Calculated properties

Q: What does r2SCAN+rVV10 give for P42/nmc tetragonal ZrO₂ containing 12.5% cerium on the metal sites (in-plane cell vectors of the polar phase's (001) plane scaled by +2% biaxial strain, own orientation of lowest energy, one special quasi-random Zr₂₈Ce₄O₆₄ cell) (remark: the tetragonal cell is distorted, and is tetragonal only on average)?
A: The mean of the two in-plane normal stresses (positive in tension) is 1.4 GPa.